Computed values

RhSb (P6_3/mmc), 121Sb nuclear gamma resonance (NGR) spectrum by r2SCAN meta-GGA -> isomer shift against InSb (Sb) 1.08 mm/s, quadrupole coupling (Sb) -4.24 mm/s, field gradient Vzz (Sb) 9.68 ×10²¹ V/m², field gradient's asymmetry (Sb) 0.00
Y3CSb (Cmmm), 121Sb Mössbauer spectrum by r2SCAN meta-GGA -> isomer shift against InSb (Sb) 1.50 mm/s, quadrupole coupling (Sb) -1.44 mm/s, field gradient Vzz (Sb) 3.27 ×10²¹ V/m², field gradient's asymmetry (Sb) 0.01
TlZnSbSe3 (P2_1/m), 121Sb nuclear gamma resonance (NGR) spectrum by r2SCAN+rVV10 -> isomer shift against InSb (Sb) -7.34 mm/s, quadrupole coupling (Sb) 3.50 mm/s, field gradient Vzz (Sb) -7.99 ×10²¹ V/m², field gradient's asymmetry (Sb) 0.09
RbZnSbBr6 (P312), 121Sb nuclear gamma resonance (NGR) spectrum by r2SCAN+rVV10 -> isomer shift against InSb (Sb) -9.90 mm/s, quadrupole coupling (Sb) 0.13 mm/s, field gradient Vzz (Sb) -0.29 ×10²¹ V/m², field gradient's asymmetry (Sb) 0.00